PET-OMat-S (machine-learned potential) predicts that the point defect Hg_{B} in chalcopyrite CuBSe2 (I-42d, No. 122) (1 of 8 replaced) has a substitution energy E_sub of 0.41 eV.

MACE-MPA-0 (machine-learned potential) predicts that Cu7Zn2 (P-62m, No. 189) has a Voigt–Reuss–Hill shear modulus of 38.96 GPa, an E_VRH of 105.6 GPa, a C11 of 197.5 GPa, a C12 of 99.23 GPa, a C13 of 74.87 GPa and a C33 of 200.0 GPa.

PET-OMat-S (machine-learned potential) gives KRhSeS (C2/m) a mean atomic volume of 22.1 Å³/atom.

rVV10 gives the point defect As_{S} (site 3 of 8) in NbWS4 (R3m, No. 160) (1 of 24 replaced) (remark: doubtful: it relaxed to a cell whose proportions differ from the given one's by over 8%) a substitution energy E_sub of 2.29 eV.